Relaxed structures from a DFT study of these cases:
- bis(ethylbenzene)molybdenum adsorbed on amorphous InGaZnO4 with 6.9 OH per nm²
- the reaction Mo(PhEt)2 → Mo(PhEt)* + PhEt (Mo(PhEt)2 = bis(ethylbenzene)molybdenum) on amorphous InGaZnO4 with 6.9 OH per nm²
- the reaction Mo(PhEt)2 → MoC8H10(H)* + C8H10* (addition of the surface's O-H to its PhEt ligand and its Mo, with what it took from the surface in brackets, in which further bonds part too; Mo(PhEt)2 = bis(ethylbenzene)molybdenum) on amorphous InGaZnO4 with 6.9 OH per nm²

They can include metastable forms and reference structures, such as a clean host or a free molecule. Learned potentials proposed many of the starting structures, and made any amorphous part.

A slab (C16Ga12H34In12MoO55Zn12), relaxed in r2SCAN+rVV10 with the first 49 atoms held:
142
Lattice="10.829 0 0 0.3179 10.7511 0 0 0 35" pbc="T T F"
H 6.159 1.301 6.038
H 9.985 6.903 6
O 6.706 1.677 6.732
H 1.832 8.44 6.737
O 10.09 6.826 6.95
O 8.868 9.608 7.05
H 6.772 5.285 7.134
O 2.513 8.651 7.381
H 3.297 10.146 7.561
Zn 3.717 7.121 7.902
Zn 6.086 3.032 8.03
O 6.423 4.947 7.963
O 2.601 5.678 8.016
In 7.698 0.346 8.124
Zn 0.766 6.134 8.088
Ga 9.493 8.29 8.071
O 3.888 10.652 8.162
O 5.386 7.717 8.442
O 4.489 2.702 9.114
O 0.259 7.92 9.051
O 1.716 3.176 9.243
Zn 1.709 9.127 9.236
Ga 4.83 9.322 9.173
O 7.258 2.042 9.269
In 2.622 1.39 9.402
H 9.552 5.044 9.396
O 10.501 5.272 9.447
O 8.415 7.617 9.45
O 6.345 10.305 9.376
In 3.377 4.463 9.578
In 6.727 6.307 9.645
O 9.246 10.39 9.787
O 0.994 0.127 9.881
O 3.435 8.628 10.243
In 5.629 1.426 10.6
O 8.09 4.944 10.619
O 4.987 5.459 10.582
Ga 10.218 0.599 10.681
O 9.913 2.411 10.734
Zn 8.079 2.971 10.749
In 10.23 7.105 10.838
In 7.68 9.351 10.783
In 0.573 3.853 10.89
O 3.678 0.929 11.12
O 2.184 5.177 11.183
Zn 4.381 7.154 11.381
O 6.286 7.765 11.385
O 6.467 2.804 11.964
Zn 2.419 8.978 11.968
O 0.567 8.502 11.888
O 6.586 0.075 11.974
O 1.535 2.362 12.127
O 10.403 5.538 12.217
Zn 5.672 4.577 12.285
Ga 8.678 4.983 12.43
O 8.768 8.321 12.439
O 9.956 0.344 12.524
Ga 2.892 1.194 12.858
O 3.297 7.322 12.905
Ga 7.122 7.542 13.083
Ga 10.276 9.336 13.081
O 8.91 3.309 13.204
O 7.183 5.713 13.219
In 2.293 5.44 13.275
O 3.04 10.111 13.33
In 10.744 2.173 13.446
In 6.527 1.256 13.597
O 4.245 4.605 13.642
O 4.445 1.65 13.874
Zn 4.1 8.612 14.146
O 6.001 8.481 14.187
O 1.622 1.341 14.462
O 0.968 4.072 14.548
Ga 4.713 3.252 14.75
O 1.321 6.594 14.84
O 10.808 9.64 14.826
O 6.586 2.944 15.021
Ga 8.392 3.363 15
O 7.383 0.038 15.098
Zn 1.894 10.298 15.166
H 1.862 7.276 15.292
O 9.716 2.105 15.445
O 8.398 7.912 15.416
O 9.107 4.923 15.599
Ga 7.029 9.148 15.57
Zn 9.198 0.305 15.724
O 2.913 8.702 15.737
Ga 0.203 5.356 15.764
In 1.499 2.577 16.093
Zn 10.293 8.427 16.226
O 3.598 3.215 16.251
Ga 8.491 6.411 16.511
H 3.383 8.757 16.577
H 6.058 1.756 16.86
O 10.317 6.694 16.953
O 1.411 0.696 17.052
H 4.032 3.055 17.109
O 6.105 8.89 17.116
O 0.847 4.232 17.232
O 9.953 10.053 17.354
H 0.585 0.444 17.492
H 3.847 0.707 17.508
O 7.15 6.224 17.673
H 6.675 7.074 17.697
H 6.052 9.672 17.676
C 5.887 1.4 17.871
H 0.217 4.185 17.957
H 9.281 9.982 18.038
H 5.11 5.171 18.125
C 4.649 0.801 18.236
H 2.794 4.252 18.472
H 7.865 1.983 18.555
H 3.93 8.596 18.707
C 6.927 1.507 18.828
C 4.83 4.708 19.064
C 3.539 4.163 19.256
H 2.678 10.744 19.253
C 4.434 0.307 19.551
H 1.49 2.483 19.734
Mo 5.073 2.504 19.689
C 3.592 8.842 19.716
H 6.776 5.045 19.928
H 2.635 8.347 19.888
C 3.47 10.358 19.898
C 6.726 1.021 20.144
C 5.788 4.636 20.1
H 0.788 4.873 20.199
H 4.326 8.418 20.406
C 5.486 0.429 20.499
C 3.181 3.533 20.477
C 1.789 2.997 20.655
H 7.507 1.125 20.888
H 3.199 10.586 20.934
C 0.787 4.107 20.979
H 10.603 3.71 21.07
C 5.44 4.029 21.333
H 1.786 2.243 21.447
H 5.328 0.076 21.513
C 4.144 3.485 21.519
H 1.043 4.602 21.918
H 6.169 3.966 22.132
H 3.891 3.004 22.457

A slab (C16Ga12H34In12MoO55Zn12), relaxed in r2SCAN+rVV10 with the first 49 atoms held:
142
Lattice="10.829 0 0 0.3179 10.7511 0 0 0 35" pbc="T T F"
H 6.159 1.301 6.038
H 9.985 6.903 6
O 6.706 1.677 6.732
H 1.832 8.44 6.737
O 10.09 6.826 6.95
O 8.868 9.608 7.05
H 6.772 5.285 7.134
O 2.513 8.651 7.381
H 3.297 10.146 7.561
Zn 3.717 7.121 7.902
Zn 6.086 3.032 8.03
O 6.423 4.947 7.963
O 2.601 5.678 8.016
In 7.698 0.346 8.124
Zn 0.766 6.134 8.088
Ga 9.493 8.29 8.071
O 3.888 10.652 8.162
O 5.386 7.717 8.442
O 4.489 2.702 9.114
O 0.259 7.92 9.051
O 1.716 3.176 9.243
Zn 1.709 9.127 9.236
Ga 4.83 9.322 9.173
O 7.258 2.042 9.269
In 2.622 1.39 9.402
H 9.552 5.044 9.396
O 10.501 5.272 9.447
O 8.415 7.617 9.45
O 6.345 10.305 9.376
In 3.377 4.463 9.578
In 6.727 6.307 9.645
O 9.246 10.39 9.787
O 0.994 0.127 9.881
O 3.435 8.628 10.243
In 5.629 1.426 10.6
O 8.09 4.944 10.619
O 4.987 5.459 10.582
Ga 10.218 0.599 10.681
O 9.913 2.411 10.734
Zn 8.079 2.971 10.749
In 10.23 7.105 10.838
In 7.68 9.351 10.783
In 0.573 3.853 10.89
O 3.678 0.929 11.12
O 2.184 5.177 11.183
Zn 4.381 7.154 11.381
O 6.286 7.765 11.385
O 6.467 2.804 11.964
Zn 2.419 8.978 11.968
O 0.574 8.479 11.919
O 6.545 0.049 11.996
O 1.583 2.412 12.175
Zn 5.38 4.363 12.159
O 10.434 5.529 12.222
Ga 8.707 4.97 12.431
O 10.011 0.348 12.548
O 8.774 8.394 12.469
Ga 2.916 1.195 12.875
O 3.287 7.292 12.92
Ga 7.119 7.688 13.026
Ga 10.314 9.344 13.114
O 8.928 3.32 13.256
In 2.22 5.44 13.28
O 3.061 10.106 13.322
In 10.786 2.174 13.467
O 7.499 5.933 13.515
In 6.532 1.221 13.627
O 4.266 4.643 13.709
O 4.458 1.705 13.91
Zn 4.079 8.605 14.135
O 5.992 8.413 14.26
O 1.638 1.284 14.488
O 0.912 4.026 14.603
Ga 4.811 3.285 14.825
O 1.18 6.562 14.884
O 10.767 9.496 14.911
O 6.659 2.871 15.047
Ga 8.47 3.256 15.066
O 7.762 10.709 15.073
Zn 1.864 10.237 15.2
H 5.376 5.883 15.28
H 1.691 7.257 15.339
Ga 7.648 6.102 15.44
O 9.779 2.032 15.496
O 9.041 4.912 15.723
Ga 6.933 9.19 15.658
Zn 9.245 0.229 15.752
Ga 10.959 5.275 15.84
O 8.205 7.817 15.774
O 3.001 8.727 15.781
O 5.973 5.636 16.004
In 1.586 2.517 16.115
O 3.684 3.204 16.341
Zn 10.045 8.289 16.323
H 3.619 8.955 16.493
H 3.762 4.017 16.856
O 1.43 0.636 17.084
O 5.792 9.378 17.064
O 0.782 4.105 17.234
O 10.575 6.666 17.231
H 5.701 10.306 17.302
H 3.046 6.995 17.423
O 9.845 9.952 17.419
H 0.603 0.469 17.559
H 7.105 2.969 17.64
H 6.969 5.109 17.974
H 9.556 3.219 18.106
H 0.934 4.461 18.124
H 2.131 9.215 18.142
H 9.127 9.911 18.058
H 7.757 1.538 18.416
C 2.675 7.119 18.437
H 6.806 7.52 18.384
C 7.551 2.601 18.566
C 7.7 5.574 18.623
C 2.127 8.366 18.82
C 8.839 3.333 18.927
C 7.591 6.948 18.868
H 2.883 5.003 18.962
Mo 0.534 6.881 18.973
C 8.695 4.804 19.214
C 2.498 5.972 19.265
H 6.8 2.697 19.354
H 9.308 2.854 19.795
C 8.454 7.568 19.752
H 8.325 8.615 20.006
C 9.574 5.429 20.126
C 1.517 8.497 20.115
C 9.436 6.808 20.425
H 1.099 9.449 20.417
C 1.964 6.123 20.594
H 10.206 4.804 20.746
H 1.717 4.038 20.947
C 1.576 7.408 21.021
H 9.885 7.212 21.321
H 4.099 4.643 21.507
C 1.949 4.943 21.519
H 1.12 7.508 22
C 3.292 4.77 22.231
H 1.151 5.063 22.26
H 3.524 5.65 22.834
H 3.28 3.898 22.886

A slab (C16Ga12H34In12MoO55Zn12), relaxed in r2SCAN+rVV10 with the first 49 atoms held:
142
Lattice="10.829 0 0 0.3179 10.7511 0 0 0 35" pbc="T T F"
H 6.159 1.301 6.038
H 9.985 6.903 6
O 6.706 1.677 6.732
H 1.832 8.44 6.737
O 10.09 6.826 6.95
O 8.868 9.608 7.05
H 6.772 5.285 7.134
O 2.513 8.651 7.381
H 3.297 10.146 7.561
Zn 3.717 7.121 7.902
Zn 6.086 3.032 8.03
O 6.423 4.947 7.963
O 2.601 5.678 8.016
In 7.698 0.346 8.124
Zn 0.766 6.134 8.088
Ga 9.493 8.29 8.071
O 3.888 10.652 8.162
O 5.386 7.717 8.442
O 4.489 2.702 9.114
O 0.259 7.92 9.051
O 1.716 3.176 9.243
Zn 1.709 9.127 9.236
Ga 4.83 9.322 9.173
O 7.258 2.042 9.269
In 2.622 1.39 9.402
H 9.552 5.044 9.396
O 10.501 5.272 9.447
O 8.415 7.617 9.45
O 6.345 10.305 9.376
In 3.377 4.463 9.578
In 6.727 6.307 9.645
O 9.246 10.39 9.787
O 0.994 0.127 9.881
O 3.435 8.628 10.243
In 5.629 1.426 10.6
O 8.09 4.944 10.619
O 4.987 5.459 10.582
Ga 10.218 0.599 10.681
O 9.913 2.411 10.734
Zn 8.079 2.971 10.749
In 10.23 7.105 10.838
In 7.68 9.351 10.783
In 0.573 3.853 10.89
O 3.678 0.929 11.12
O 2.184 5.177 11.183
Zn 4.381 7.154 11.381
O 6.286 7.765 11.385
O 6.467 2.804 11.964
Zn 2.419 8.978 11.968
O 0.558 8.506 11.895
O 6.579 0.071 11.973
O 1.55 2.364 12.118
O 10.399 5.539 12.214
Zn 5.669 4.574 12.291
Ga 8.68 4.974 12.436
O 9.966 0.347 12.529
O 8.756 8.316 12.492
Ga 2.905 1.189 12.866
O 3.306 7.315 12.907
Ga 7.094 7.526 13.056
Ga 10.277 9.345 13.099
O 8.899 3.298 13.209
O 7.181 5.706 13.215
In 2.319 5.417 13.279
O 3.065 10.101 13.325
In 10.758 2.191 13.441
In 6.583 1.286 13.582
O 4.271 4.598 13.676
O 4.473 1.638 13.879
Zn 4.117 8.61 14.147
O 6.03 8.405 14.24
O 1.627 1.32 14.447
O 0.953 4.057 14.51
Ga 4.746 3.225 14.769
O 1.408 6.543 14.887
O 10.801 9.595 14.855
O 7.5 0.018 14.99
O 6.618 2.942 15.041
Ga 8.418 3.394 15.024
Zn 1.909 10.277 15.185
H 1.905 7.259 15.331
O 9.756 2.143 15.454
O 9.116 5.013 15.511
Ga 6.943 9.27 15.596
Zn 9.261 0.333 15.726
Ga 0.214 5.345 15.75
O 2.968 8.702 15.766
O 8.242 8.048 16.004
In 1.506 2.553 16.084
O 3.634 3.106 16.279
Zn 10.234 8.482 16.343
H 3.561 8.923 16.499
Ga 8.531 6.354 16.668
O 5.641 9.674 16.817
H 3.776 3.791 16.947
H 5.517 10.629 16.862
O 1.464 0.668 17.018
H 4.117 6.436 17.03
O 10.367 6.7 16.962
O 0.746 4.159 17.199
O 10.057 10.158 17.407
H 0.665 0.426 17.511
O 7.327 5.693 17.819
H 1.203 4.579 17.938
C 3.701 6.031 17.95
H 1.982 7.363 17.935
H 6.684 6.351 18.108
H 9.382 10.126 18.09
H 5.332 4.622 18.29
H 3.632 9.896 18.436
C 2.485 6.56 18.464
C 4.374 4.989 18.649
H 5.88 8.874 18.863
H 10.103 5.343 19.106
H 3.184 1.464 19.226
C 3.522 10.074 19.506
H 4.788 0.808 19.583
C 1.923 6.061 19.677
H 0.378 7.522 19.687
H 2.452 10.017 19.725
C 3.724 0.727 19.821
C 5.491 8.499 19.806
C 3.822 4.483 19.856
C 10.307 5.612 20.142
Mo 4.067 6.728 20.072
H 7.114 7.091 20.148
C 0.634 6.609 20.232
C 4.246 9.004 20.27
H 4.341 3.704 20.4
C 2.608 5.018 20.362
C 6.176 7.486 20.524
H 9.395 6.041 20.562
H 10.532 4.698 20.696
H 3.598 0.97 20.88
H 2.204 4.645 21.297
H 0.792 6.887 21.278
C 3.716 8.483 21.481
C 5.63 6.97 21.725
H 2.76 8.849 21.839
C 4.4 7.477 22.207
H 6.146 6.185 22.264
H 3.97 7.083 23.12

A slab (C16Ga12H34In12MoO55Zn12), relaxed in r2SCAN+rVV10 with the first 49 atoms held:
142
Lattice="10.829 0 0 0.3179 10.7511 0 0 0 35" pbc="T T F"
H 6.159 1.301 6.038
H 9.985 6.903 6
O 6.706 1.677 6.732
H 1.832 8.44 6.737
O 10.09 6.826 6.95
O 8.868 9.608 7.05
H 6.772 5.285 7.134
O 2.513 8.651 7.381
H 3.297 10.146 7.561
Zn 3.717 7.121 7.902
Zn 6.086 3.032 8.03
O 6.423 4.947 7.963
O 2.601 5.678 8.016
In 7.698 0.346 8.124
Zn 0.766 6.134 8.088
Ga 9.493 8.29 8.071
O 3.888 10.652 8.162
O 5.386 7.717 8.442
O 4.489 2.702 9.114
O 0.259 7.92 9.051
O 1.716 3.176 9.243
Zn 1.709 9.127 9.236
Ga 4.83 9.322 9.173
O 7.258 2.042 9.269
In 2.622 1.39 9.402
H 9.552 5.044 9.396
O 10.501 5.272 9.447
O 8.415 7.617 9.45
O 6.345 10.305 9.376
In 3.377 4.463 9.578
In 6.727 6.307 9.645
O 9.246 10.39 9.787
O 0.994 0.127 9.881
O 3.435 8.628 10.243
In 5.629 1.426 10.6
O 8.09 4.944 10.619
O 4.987 5.459 10.582
Ga 10.218 0.599 10.681
O 9.913 2.411 10.734
Zn 8.079 2.971 10.749
In 10.23 7.105 10.838
In 7.68 9.351 10.783
In 0.573 3.853 10.89
O 3.678 0.929 11.12
O 2.184 5.177 11.183
Zn 4.381 7.154 11.381
O 6.286 7.765 11.385
O 6.467 2.804 11.964
Zn 2.419 8.978 11.968
O 0.574 8.48 11.916
O 6.539 0.046 11.999
O 1.581 2.411 12.171
Zn 5.372 4.357 12.161
O 10.437 5.528 12.22
Ga 8.713 4.963 12.429
O 10.007 0.342 12.547
O 8.774 8.39 12.468
Ga 2.92 1.201 12.878
O 3.283 7.292 12.914
Ga 7.118 7.687 13.025
Ga 10.314 9.339 13.115
O 8.934 3.32 13.265
In 2.225 5.437 13.287
O 3.075 10.109 13.314
In 10.782 2.17 13.457
O 7.508 5.931 13.506
In 6.517 1.217 13.634
O 4.261 4.641 13.703
O 4.453 1.723 13.913
Zn 4.088 8.608 14.12
O 5.993 8.373 14.282
O 1.625 1.274 14.478
O 0.937 4.047 14.6
Ga 4.82 3.305 14.842
O 1.194 6.586 14.893
O 10.767 9.488 14.911
O 6.666 2.856 15.055
Ga 8.476 3.254 15.078
O 7.755 10.683 15.059
Zn 1.867 10.229 15.193
H 5.373 5.973 15.39
Ga 7.66 6.09 15.419
H 1.732 7.25 15.368
O 9.791 2.027 15.5
Zn 9.237 0.221 15.726
O 9.06 4.913 15.736
Ga 6.934 9.171 15.676
Ga 0.161 5.298 15.848
O 8.206 7.799 15.814
O 2.995 8.714 15.752
O 6.002 5.58 16.015
In 1.558 2.509 16.102
O 3.655 3.195 16.326
Zn 10.063 8.276 16.331
H 3.601 8.929 16.476
H 3.714 3.986 16.874
O 1.441 0.633 17.084
O 5.777 9.372 17.067
O 0.874 4.144 17.24
O 10.65 6.691 17.276
H 5.677 10.305 17.285
O 9.813 9.952 17.403
H 0.609 0.444 17.538
H 3.61 7.086 17.692
H 7.258 6.052 17.863
H 9.075 9.924 18.019
H 0.418 4.157 18.093
H 8.538 3.902 18.166
H 2.536 9.248 18.269
C 2.852 7.123 18.466
C 7.843 5.883 18.76
C 2.258 8.342 18.798
C 8.564 4.669 18.936
H 2.961 5.018 18.89
Mo 9.995 6.301 19.046
C 2.489 5.963 19.13
H 10.315 2.677 19.417
H 11.047 10.212 19.427
H 7.502 7.899 19.5
C 7.991 6.949 19.686
C 1.315 8.43 19.817
H 2.223 0.208 19.923
C 9.346 4.45 20.119
C 1.522 6.009 20.142
C 0.765 9.759 20.259
H 8.109 2.002 20.386
C 9.974 3.108 20.366
C 0.952 7.25 20.5
C 1.856 10.718 20.737
H 1.343 5.137 20.758
C 8.728 6.721 20.884
C 8.985 2.142 21.022
H 10.858 3.221 21.001
H 1.101 0.903 21.091
C 9.331 5.463 21.117
H 10.865 9.59 21.057
H 9.445 1.167 21.19
H 0.396 7.34 21.424
H 8.854 7.526 21.596
H 2.434 10.281 21.553
H 8.641 2.532 21.982
H 9.966 5.336 21.988

A slab (C16Ga12H34In12MoO55Zn12), relaxed in r2SCAN+rVV10 with the first 49 atoms held:
142
Lattice="10.829 0 0 0.3179 10.7511 0 0 0 35" pbc="T T F"
H 6.159 1.301 6.038
H 9.985 6.903 6
O 6.706 1.677 6.732
H 1.832 8.44 6.737
O 10.09 6.826 6.95
O 8.868 9.608 7.05
H 6.772 5.285 7.134
O 2.513 8.651 7.381
H 3.297 10.146 7.561
Zn 3.717 7.121 7.902
Zn 6.086 3.032 8.03
O 6.423 4.947 7.963
O 2.601 5.678 8.016
In 7.698 0.346 8.124
Zn 0.766 6.134 8.088
Ga 9.493 8.29 8.071
O 3.888 10.652 8.162
O 5.386 7.717 8.442
O 4.489 2.702 9.114
O 0.259 7.92 9.051
O 1.716 3.176 9.243
Zn 1.709 9.127 9.236
Ga 4.83 9.322 9.173
O 7.258 2.042 9.269
In 2.622 1.39 9.402
H 9.552 5.044 9.396
O 10.501 5.272 9.447
O 8.415 7.617 9.45
O 6.345 10.305 9.376
In 3.377 4.463 9.578
In 6.727 6.307 9.645
O 9.246 10.39 9.787
O 0.994 0.127 9.881
O 3.435 8.628 10.243
In 5.629 1.426 10.6
O 8.09 4.944 10.619
O 4.987 5.459 10.582
Ga 10.218 0.599 10.681
O 9.913 2.411 10.734
Zn 8.079 2.971 10.749
In 10.23 7.105 10.838
In 7.68 9.351 10.783
In 0.573 3.853 10.89
O 3.678 0.929 11.12
O 2.184 5.177 11.183
Zn 4.381 7.154 11.381
O 6.286 7.765 11.385
O 6.467 2.804 11.964
Zn 2.419 8.978 11.968
O 0.558 8.507 11.894
O 6.578 0.07 11.974
O 1.548 2.365 12.122
O 10.399 5.537 12.21
Zn 5.669 4.573 12.291
Ga 8.679 4.975 12.435
O 9.968 0.346 12.53
O 8.757 8.314 12.494
Ga 2.903 1.191 12.864
O 3.312 7.318 12.91
Ga 7.095 7.525 13.056
Ga 10.279 9.344 13.103
O 8.9 3.305 13.215
O 7.179 5.704 13.212
In 2.318 5.417 13.275
O 3.064 10.106 13.317
In 10.756 2.193 13.446
In 6.583 1.279 13.588
O 4.269 4.598 13.676
O 4.472 1.636 13.877
Zn 4.13 8.623 14.136
O 6.041 8.392 14.255
O 1.621 1.322 14.453
O 0.959 4.06 14.511
Ga 4.743 3.222 14.767
O 1.356 6.566 14.832
O 10.796 9.591 14.863
O 7.495 0.001 14.995
O 6.616 2.94 15.041
Ga 8.415 3.404 15.029
Zn 1.907 10.284 15.19
H 1.858 7.28 15.264
O 9.747 2.145 15.453
O 9.102 5.028 15.523
Ga 6.938 9.259 15.625
Zn 9.253 0.335 15.728
Ga 0.203 5.347 15.738
O 2.997 8.741 15.758
In 1.508 2.55 16.094
O 8.224 8.047 16.101
O 3.633 3.102 16.276
Zn 10.228 8.488 16.363
H 3.606 8.99 16.472
Ga 8.557 6.345 16.736
O 5.618 9.691 16.816
H 5.503 10.648 16.838
H 3.781 3.791 16.94
H 4.607 6.206 16.917
O 1.476 0.669 17.043
O 10.396 6.703 16.972
O 0.703 4.145 17.185
H 2.401 7.301 17.357
O 10.066 10.175 17.413
H 0.661 0.432 17.512
C 4.012 5.908 17.777
H 1.145 4.569 17.932
O 7.434 5.652 17.948
C 2.76 6.527 18.023
H 9.392 10.147 18.097
H 6.779 6.284 18.265
H 5.469 4.463 18.51
C 4.495 4.911 18.678
H 6.394 8.509 18.887
H 4.232 9.678 18.89
C 1.997 6.161 19.162
H 1.044 6.65 19.337
C 5.716 8.34 19.716
C 4.475 9.025 19.721
H 1.887 9.683 19.727
C 3.709 4.536 19.8
Mo 4.044 6.795 19.853
H 10.66 4.236 20.003
C 2.459 5.157 20.062
H 0.946 2.884 20.199
H 4.078 3.779 20.484
C 0.502 3.742 20.709
H 2.762 0.816 20.846
H 6.98 6.909 20.756
C 6.042 7.45 20.771
C 3.535 8.824 20.764
C 2.232 9.572 20.759
C 1.588 4.705 21.199
H 1.476 8.986 21.29
C 2.051 0.201 21.403
H 1.092 0.722 21.413
H 10.731 3.37 21.542
H 1.122 5.575 21.67
C 5.118 7.25 21.824
C 3.874 7.931 21.818
H 2.208 4.222 21.958
H 2.409 0.12 22.432
H 5.35 6.556 22.623
H 3.158 7.752 22.612

A slab (C16Ga12H34In12MoO55Zn12), relaxed in r2SCAN+rVV10 with the first 49 atoms held:
142
Lattice="10.829 0 0 0.3179 10.7511 0 0 0 35" pbc="T T F"
H 6.159 1.301 6.038
H 9.985 6.903 6
O 6.706 1.677 6.732
H 1.832 8.44 6.737
O 10.09 6.826 6.95
O 8.868 9.608 7.05
H 6.772 5.285 7.134
O 2.513 8.651 7.381
H 3.297 10.146 7.561
Zn 3.717 7.121 7.902
Zn 6.086 3.032 8.03
O 6.423 4.947 7.963
O 2.601 5.678 8.016
In 7.698 0.346 8.124
Zn 0.766 6.134 8.088
Ga 9.493 8.29 8.071
O 3.888 10.652 8.162
O 5.386 7.717 8.442
O 4.489 2.702 9.114
O 0.259 7.92 9.051
O 1.716 3.176 9.243
Zn 1.709 9.127 9.236
Ga 4.83 9.322 9.173
O 7.258 2.042 9.269
In 2.622 1.39 9.402
H 9.552 5.044 9.396
O 10.501 5.272 9.447
O 8.415 7.617 9.45
O 6.345 10.305 9.376
In 3.377 4.463 9.578
In 6.727 6.307 9.645
O 9.246 10.39 9.787
O 0.994 0.127 9.881
O 3.435 8.628 10.243
In 5.629 1.426 10.6
O 8.09 4.944 10.619
O 4.987 5.459 10.582
Ga 10.218 0.599 10.681
O 9.913 2.411 10.734
Zn 8.079 2.971 10.749
In 10.23 7.105 10.838
In 7.68 9.351 10.783
In 0.573 3.853 10.89
O 3.678 0.929 11.12
O 2.184 5.177 11.183
Zn 4.381 7.154 11.381
O 6.286 7.765 11.385
O 6.467 2.804 11.964
Zn 2.419 8.978 11.968
O 0.576 8.483 11.909
O 6.537 0.045 12.002
O 1.581 2.41 12.185
Zn 5.379 4.363 12.165
O 10.437 5.53 12.222
Ga 8.711 4.967 12.43
O 10 0.341 12.541
O 8.776 8.386 12.46
Ga 2.921 1.206 12.875
O 3.284 7.296 12.918
Ga 7.121 7.687 13.023
Ga 10.31 9.337 13.109
O 8.929 3.321 13.262
In 2.229 5.44 13.291
O 3.073 10.112 13.314
In 10.77 2.16 13.455
O 7.505 5.933 13.512
In 6.53 1.223 13.635
O 4.268 4.644 13.711
O 4.452 1.715 13.916
Zn 4.099 8.603 14.122
O 6.004 8.39 14.278
O 1.598 1.263 14.502
O 0.947 4.062 14.597
Ga 4.813 3.295 14.839
O 1.212 6.594 14.923
O 10.795 9.485 14.887
O 6.663 2.872 15.055
Ga 8.477 3.262 15.076
Zn 1.877 10.196 15.113
O 7.788 10.704 15.063
Ga 7.684 6.121 15.423
H 1.748 7.251 15.406
O 9.799 2.041 15.492
H 5.404 5.997 15.466
O 9.073 4.926 15.719
Ga 6.952 9.196 15.661
Zn 9.26 0.235 15.774
Ga 0.16 5.307 15.849
O 8.242 7.836 15.774
O 3.029 8.749 15.774
In 1.549 2.539 16.095
O 6.053 5.638 16.089
O 3.659 3.213 16.335
Zn 10.079 8.312 16.349
H 3.678 8.996 16.453
H 3.73 4.014 16.869
O 5.724 9.382 16.997
O 1.401 0.75 17.206
O 0.838 4.155 17.247
O 10.61 6.693 17.297
O 9.817 9.953 17.424
H 5.864 10.213 17.461
H 2.17 0.625 17.772
H 7.753 4.72 17.808
H 3.588 7.052 17.76
H 10.66 10.286 17.765
H 0.33 4.128 18.07
H 7.134 7.128 18.113
H 2.568 9.24 18.287
C 2.794 7.109 18.496
C 8.012 5.233 18.727
C 2.226 8.353 18.806
H 2.818 5.01 18.929
C 7.678 6.597 18.888
Mo 9.863 6.421 19.034
C 2.364 5.969 19.143
H 9.141 3.543 19.533
H 1.012 10.581 19.491
C 8.857 4.579 19.672
C 1.247 8.48 19.774
C 1.346 6.046 20.11
C 8.113 7.304 20.058
H 7.864 8.352 20.176
C 0.739 9.82 20.228
H 10.475 9.801 20.27
C 0.795 7.31 20.437
H 1.143 5.189 20.739
C 9.144 5.259 20.901
C 8.729 6.586 21.121
H 0.258 7.43 21.366
C 1.304 10.213 21.596
H 2.393 10.273 21.562
H 9.752 4.766 21.651
H 0.6 0.433 21.911
H 9.248 8.321 22.253
C 8.983 7.273 22.43
H 1.037 9.482 22.362
H 9.833 6.809 22.942
H 6.893 7.679 22.851
C 7.75 7.206 23.333
H 7.482 6.17 23.543
H 7.932 7.713 24.282
